1. C49 titanium disilicide in Cmcm, Sb_Si (12-fold site), 25% Sb substitution: DFT (PBEsol) average DOS within approximately ±0.4 eV of the Fermi level 0.544 states/eV per atom